At the HSE06+rVV10 on r²SCAN+rVV10 geometries level, W/1H-WSe2 free-standing monolayer with a four-Se vacancy cluster made of two adjacent empty columns (one W atom) (remark: not checked against measurements; leaving the opening costs more) shows an energy barrier for passing through the monolayer from the landing site of 1.07 eV.
According to rev-vdW-DF2, CH3C(C)CH3* → CH3C(C)CH2* + H* on the Si-terminated Mo5Si3(110) surface has a C–H distance in the transition state, breaking bond of 1.68 Å, an imaginary frequency of the transition state (magnitude, rigid slab) of 828 cm-1, a net adsorbate charge at the transition state from Bader analysis of -1.44 e and a zero-point energy correction to the forward activation energy of -0.19 eV.
At the CCSD(T)//ωB97X-D3(BJ) level, the gas-phase dissociative electron attachment e⁻ + HfCl2Br → HfClBr⁻ + Cl (remark: not checked against measurements) shows a 0 K thermochemical threshold energy of 3.71 eV.
According to transition-state theory on optB88-vdW//r²SCAN+rVV10, the reaction N-H* + SiMe3Cl → N-SiMe3* + HCl (SiMe3Cl = chlorotrimethylsilane) on amorphous Si3N4 with 4.3 NH2 and 4.3 NH per nm² (1.16 nm² cell, gas at 10 Pa) (remark: not checked against measurements; its edge-sharing tetrahedra may be unusually reactive; one patch of a glass that a learned potential made; the adsorbed by-product has given its proton to another atom; the slab has a lower form) has an Arrhenius-form activation energy for release of the gaseous product from the surface at 250 °C of 0.60 eV and a log10[k_des(product) (s⁻¹)] at 250 °C of 10.3.
At the B2GP-PLYP-D3(BJ)//ωB97X-D3(BJ) level, gaseous AlH2(tBu) (name: (tert-butyl)dihydridoaluminium) shows a VIE of 8.96 eV and a first adiabatic ionization energy of 8.05 eV.
At the harmonic transition-state theory on r²SCAN+rVV10//rev-vdW-DF2 level, the reaction CH2N* → CH2* + N* on Si-terminated hexagonal MoSi2(10-11) (remark: the same calculation in rev-vdW-DF2 missed its lab check on barriers) shows a log10 k_fwd (s⁻¹) at 200 °C of 2.2, a log10 k_fwd (s⁻¹) at 300 °C of 4.2, a log10 k_fwd (s⁻¹) at 400 °C of 5.6 and a lg(k_rev/s⁻¹) at 300 °C, site-normalised, unit coverages of 2.1.
At the B3LYP-D4/C-PCM with no outer waters level, [Ru(NO3)3(H2O)3]⁰(aq) (octahedral, doublet, ligand bound by 3 O; ligand, in any protonation state: nitrate) shows a shortest ruthenium–ligand oxygen bond distance of 2.011 Å, a longest bond length from Ru to the ligand's O of 2.023 Å, a distance from Ru to the nearest coordinated water oxygen of 2.059 Å and a longest Ru–O(aqua) distance of 2.096 Å.
According to BEEF-vdW on rescaled rev-vdW-DF2 geometries, stepped Ir(211) with one Ir atom at a depth of 2.2 Å replaced by I (remark: the same calculation in rev-vdW-DF2 missed its lab check on pure metals; metastable, as a structure with a displaced host atom lies over 1 eV lower) has a ΔE for host + HI(g) → host with I replacing one Ir + ½ H2(g) + Ir(s) of 3.92 eV and a segregation energy relative to the equivalent site 4.6 Å below the surface (negative if this site is favored) of -0.62 eV.
According to HSE06 at r²SCAN's lattice, interstitial C (C(i)) in zinc-blende Si0.5Ge0.5 (an ordered alloy, charge +1, C2v symmetry, local vibrational mode: the 3rd highest of 4, mostly of atoms other than the defect's C) has a harmonic vibrational frequency (64-site supercell, single k-point) of 439 cm-1.
According to LDA on r²SCAN+rVV10 geometries, a NiAl(110)/FE-ZrO2(001) (Pca2_1)/NiAl(110) junction at zero bias (short circuit) (8 cation planes thick, CsCl-type NiAl strained to fit the film, abrupt single-domain model, polarization counted from cubic fluorite) (remark: the same calculation in r2SCAN+rVV10 missed its lab check; the electrode is strained by up to 7.8%; an electrode reconstructed; includes any change in the interface's bonding) has an electron barrier with polarization pointing away from the electrode minus that with it pointing toward the electrode of 0.33 eV.
At the optB88-vdW//rev-vdW-DF2 level, adsorbed OH on Mo(110) with preadsorbed O at 10.7 atoms/nm² (1.12 nm² cell) (remark: the same calculation in rev-vdW-DF2 missed its lab check on clean surfaces; the layer has a lower arrangement that the search missed) shows a formation energy relative to H2O(g) and H2(g) of -1.33 eV and an E_ads − E_ads(clean surface), positive if weaker of 0.14 eV.
According to PBE0-D3(BJ)//ωB97X-D3(BJ), gaseous Ni(MeCp)(OH) (name: hydroxo(methylcyclopentadienyl)nickel) (remark: the singlet is spin-contaminated, so the true gap is probably about twice this) has a singlet–triplet electronic energy gap (E_S − E_T) of 0.46 eV.
At the PBEsol on r²SCAN+rVV10 geometries level, the Ruddlesden-Popper form of Ca4Hf3O10 (stress-free, space group P21/c, the ideal Ruddlesden-Popper cell's axes a ≤ b) (remark: not checked against measurements; the Ruddlesden-Popper cell can't hold tilts that may lower it) shows an average a-axis dynamical effective charge of oxygen of -2.62 e, an average Born effective charge of O along the b axis of -2.62 e and a ⟨Z*_cc⟩ of O of -2.56 e.
At the DFT (r2SCAN) level, a Zn atom (bonded to 4 O at 1.90 to 2.35 Å) in amorphous oxide with a metal composition of In:Ga:Zn = 4:2:3 (defect-free, quenched sample 4) (remark: such values missed their lab check; a learned potential made the glass) shows an electric quadrupole interaction constant C_Q(⁶⁷Zn) of 30.5 MHz and an EFG asymmetry parameter η of 0.49.
According to r²SCAN+rVV10//rev-vdW-DF2, Co(CH2CHCH) adsorbed on the Co (0001) facet (remark: the same calculation in rev-vdW-DF2 missed its lab check) has a reaction energy of formation from solid cobalt, gaseous CH4 and gaseous H2 of 3.66 eV.
According to rev-vdW-DF2, Ta((CH3)3CN)(NH2)* dissociation to Ta(NH2)* + (CH3)3CN* on ε-TaN(10-11) (N-terminated) (remark: this method missed its lab check) has an intrinsic activation energy of the surface step, from the adsorbed reactant of 1.15 eV.
According to HSE06-D3(BJ)//r²SCAN+rVV10 with a ωB97M-V cluster correction, the reaction Cl* + H* → HCl(g) (recombinative desorption) at neighbouring atoms of two dimers in one row (Si-Cl and Sn-H) on otherwise H-saturated Si(001)(2×1) (2.36 nm² cell) (remark: not checked against measurements) has a reaction energy including product desorption of 2.73 eV, a reaction energy to the adsorbed products, before desorption of 2.32 eV and a desorption energy of the gas-phase product of 0.41 eV.
At the r²SCAN + Boltzmann transport with a constant relaxation time level, intermetallic BaTl2 (space group P63/mmc) (r2SCAN structure) (remark: this method missed its lab check on Hall coefficients for a constant mean free path; the mean Hall coefficient's sign depends on the scattering that is assumed) shows an initial slope dρ_H/dB of the ordinary Hall resistivity for B ∥ a at 295 K (negative if electron-like) of -9.96 ×10⁻¹⁰ m³/C, an ordinary Hall coefficient R_0 in the low-field limit (T = 295 K, H ∥ c, negative for electrons) of -47.4 ×10⁻¹⁰ m³/C and an ordinary Hall coefficient R_0 in the weak-field limit at 295 K, averaged over directions (negative for electron-like carriers) of -22.4 ×10⁻¹⁰ m³/C.
At the DFT (r2SCAN) level, bcc-W(110) + 1 F adatom/cell (114 Å² surface cell) (remark: not checked against measurements) shows a k∥-conserving fraction of electron reflection of 0.78 and a fraction of electrons reflected into a different band of 0.15.
At the r²SCAN-D4//ωB97X-D3(BJ) level, the gas-phase EI fragmentation HfH2 + e⁻ → [HfH]⁺ + H + 2e⁻ (remark: not checked against measurements) shows a 0 K thermochemical threshold energy of 9.76 eV.
According to DFT (r2SCAN), the H–F complex (H(i)–F(i)) in monoclinic zirconia (space group P21/c) (charge 0, C1 symmetry, local vibrational mode: the 2nd highest of 2, a bend or wag of H across its bond to O) (remark: the structure may be metastable in r2SCAN) has a ¹⁶O → ¹⁸O isotope shift of the harmonic frequency for an O atom 0.97 Å from the defect H atom of -4.6 cm-1.
At the DFT (r2SCAN) level, substitutional rhodium on an ruthenium site in a-Ru72B28 (mean over sites) (remark: a learned potential made the glass) shows a Q_B(Rh) of -0.21 e, a Rh Bader volume of 13.7 Å3, an on-site magnetic moment of Rh of 0.0 μB and a distance between Rh and the closest atom of 2.16 Å.
According to HSE06 on r²SCAN+rVV10 geometries, P21/c-phase Hf0.5Zr0.5O2 with 6.25% of the cation sites taken by Y and 3.12% of the anion sites taken by F (stress-free, one quasi-random Hf15Zr15Y2O62F2 cell) (remark: not checked against measurements) has a calculated VBM–CBM gap (counting any defect levels) of 5.47 eV.
At the r²SCAN+rVV10//rev-vdW-DF2 level, the reaction Ru(PhEt)(chd)* → Ru(cyclo[C(CH2CH2)CHCHCHCHCH])(chd)* + H* on Ru(10-15) (PhEt: ethylbenzene, chd: 1,3-cyclohexadiene) (remark: the same calculation in rev-vdW-DF2 missed its lab check; a bond is so stretched that an adsorbate may be little more than its pieces) shows an intrinsic activation energy of the surface step, from the adsorbed reactant of 0.50 eV.
According to HISS, a threefold-coordinated Ge atom bonded to three Si atoms near the interface of strain-relaxed Si0.75Ge0.25(001) with SiO2 (0.6 Å into the Si0.75Ge0.25 from interface 2) (remark: one site in one model; one charge is only metastable; the same calculation in HSE06 failed its lab check on Si and SiC) has a (+1/0) charge transition level above the VBM of Si0.75Ge0.25 of -0.21 eV.
According to r²SCAN+rVV10, an O atom (bonded to C, and to Rh of the surface) of intact adsorbed acetic acid on bare Rh(111) (coverage 1.01 per nm²) has a bonded O–C distance of 1.24 Å, a distance from adsorbate O to the bonded surface Rh atom of 2.12 Å and a height above the topmost non-hydrogen atom of the adsorbate-free surface of 2.2 Å.
At the DFT (r2SCAN) level, an O atom (bonded to 2 In and 1 Ga; 3.03 Å from the defect) at an O vacancy (charge 0; the missing O was bonded to 4 In; nearest metals In at 1.7 Å, In at 2.1 Å, In at 2.2 Å, In at 2.4 Å and Ga at 3.4 Å) in amorphous oxide with a metal composition of In:Ga:Zn = 3:1:2 (remark: not checked against measurements; a learned potential made the glass; includes a lasting rearrangement of the glass; with the core hole its sign may differ) shows an initial-state O 1s core-level binding energy shift relative to the O average in the defect-free film of 0.09 eV and an initial-state O 1s core-level binding energy shift relative to the same atom in the defect-free structure of 0.01 eV.
According to PBEsol on HSE06 geometries, a carbon divacancy (V(C)–V(C)) in 4H-silicon carbide (space group P63mc) (4H polytype, charge +1, spin 1/2, on the hexagonal site of C and the quasi-cubic site of C, about Cs symmetry, nucleus: Si with 4 C at 1.88 to 1.92 Å, 3.09 Å from the atom with the most spin, mean of 2 alike) has an atomic spin population (Voronoi partitioning) of 0.006 electrons.
At the PBE0-D3(BJ)//ωB97X-D3(BJ) level, the reactant complex of the gas-phase reaction Ru(C2H5)Cp(CO) + Si(OH)(OSiH3)3 → RuH(OSi(OSiH3)3)(C2H5)Cp(CO) (singlet; second reactant: a molecular model of a lone silanol; surface modeled: silica) (remark: not checked against measurements) shows a relative enthalpy at 298 K (vs. separated reactants) of -47.1 kJ mol⁻¹.
According to ωB97M-V//ωB97X-D3(BJ), the breakup of the free negative ion RuCl⁻ into atomic ruthenium and Cl⁻ (remark: not checked against measurements; includes a large, rough spin-orbit shift; an atom's spin-orbit lowering may be too small) has a reaction energy for dissociation at 0 K of 1.60 eV.
According to optB88-vdW//r²SCAN+rVV10, the reaction O-[C8H11O2Si]* + Hf(NMe2)4 → O-Hf(NMe2)3* + [C8H11O2Si]NMe2* (Hf(NMe2)4 = tetrakis(dimethylamido)hafnium) at a full inhibitor layer of trimethoxy(phenyl)silane (bound by SiPh(OMe)3 + H* → SiC8H11O2* + CH4O; 2.5 per nm²), less one molecule per cell, on amorphous HfO2 with 6.7 OH per nm² (1.19 nm² cell) (remark: not checked against measurements; an unconfirmed saddle; one patch of a glass that a learned potential made; the reference layer relaxed to a lower form) has a TS energy relative to separated reactants of 0.23 eV and a reaction barrier from the adsorbed state of 1.48 eV.
According to r²SCAN + T-matrix and Boltzmann transport, substitutional Ga on the In site (Ga(In)) in cubic indium oxide (S6-symmetric In site, charge +2, no free-carrier scattering) (remark: this method missed its lab check on dopants that give free carriers; the defect's scattering is probably a little low; rough, as an atom is too loosely held to be harmonic) has a defect concentration n_d that lowers κ_L by 10% at 300 K of 1.7e+19 cm^-3 and a defect concentration n_d that lowers κ_L by 50% at 300 K of 3.1e+20 cm^-3.